Mn3O5 [Cmcm] was studied in r2SCAN+U, where its net magnetization equals 1.38 μB per atom. Within PBE, KSrVS4 [P21] is found to have a volume of 27.9 Å³/atom.